{"compound": "Bi₂Sb₄Se₃Te₆", "space_group": "C2/m", "system": "sheet, 1 monolayer", "method": "PBE+D3(BJ)", "average distance from each atom to its closest neighbor [Å]": 2.986, "distance between the outermost atomic planes [Å]": 7.222, "a [Å]": 4.199, "unit-cell edge length b [Å]": 21.84}
{"compound": "lutecium", "space_group": "P6₃/mmc", "system": "(0001) face, 16.1 Å thick film", "method": "GGA-PBEsol", "average distance from each atom to its closest neighbor [Å]": 3.317, "z_max − z_min of the slab's atomic positions [Å]": 13.32, "shortest interatomic distance d_min [Å]": 3.305}
{"compound": "BaAu₂", "space_group": "P6/mmm", "system": "(112̄0) face, 9.6 Å thick film", "method": "GGA-PBEsol", "average distance from each atom to its closest neighbor [Å]": 2.958, "z_max − z_min of the slab's atomic positions [Å]": 7.175, "shortest interatomic distance d_min [Å]": 2.735}
{"compound": "ordered CdS₀.₂Se₀.₄Te₀.₄", "space_group": "R3m", "system": "(112̄0) face, 6.7 Å thick film", "method": "GGA-PBE", "average distance from each atom to its closest neighbor [Å]": 2.657, "z_max − z_min of the slab's atomic positions [Å]": 5.172, "shortest interatomic distance d_min [Å]": 2.496}
{"compound": "SrAl4", "space_group": "I4/mmm", "system": "(100) surface, 6.6 Å film", "method": "GGA-PBEsol", "average distance from each atom to its closest neighbor [Å]": 2.803, "z_max − z_min of the slab's atomic positions [Å]": 4.721, "shortest interatomic distance d_min [Å]": 2.612}
{"compound": "InGaZnO4", "space_group": "R3m", "system": "(11-20) surface, 8.4 Å film", "method": "GGA-PBE", "average distance from each atom to its closest neighbor [Å]": 1.967, "z_max − z_min of the slab's atomic positions [Å]": 6.922, "shortest interatomic distance d_min [Å]": 1.868}
{"compound": "LaCu₂", "space_group": "P6/mmm", "system": "(112̄0) face, 4.3 Å thick film", "method": "GGA-PBEsol", "average distance from each atom to its closest neighbor [Å]": 2.589, "z_max − z_min of the slab's atomic positions [Å]": 2.108, "shortest interatomic distance d_min [Å]": 2.420}
{"compound": "Al4AsSb3", "space_group": "Cm", "system": "(010) surface, 8.6 Å film", "method": "GGA-PBEsol", "average distance from each atom to its closest neighbor [Å]": 2.557, "z_max − z_min of the slab's atomic positions [Å]": 7.228, "shortest interatomic distance d_min [Å]": 2.441}
{"compound": "YGaAlN3", "space_group": "P21", "system": "(100) surface, 5.1 Å film", "method": "GGA-PBE", "average distance from each atom to its closest neighbor [Å]": 1.916, "z_max − z_min of the slab's atomic positions [Å]": 3.870, "shortest interatomic distance d_min [Å]": 1.833}
{"compound": "Ni2GeSi", "space_group": "Pmn21", "system": "(100) surface, 8.4 Å film", "method": "GGA-PBEsol", "average distance from each atom to its closest neighbor [Å]": 2.274, "z_max − z_min of the slab's atomic positions [Å]": 6.822, "shortest interatomic distance d_min [Å]": 2.226}
{"compound": "MoReS3Se", "space_group": "Pm", "system": "sheet, 3 layers", "method": "r²SCAN+D3(BJ)", "average distance from each atom to its closest neighbor [Å]": 2.400, "distance between the outermost atomic planes [Å]": 15.89, "mean interlayer distance [Å]": 6.260}
{"compound": "HfSiC2", "space_group": "R3m", "system": "(11-20) surface, 8.2 Å film", "method": "r²SCAN", "average distance from each atom to its closest neighbor [Å]": 1.927, "z_max − z_min of the slab's atomic positions [Å]": 6.917, "shortest interatomic distance d_min [Å]": 1.805}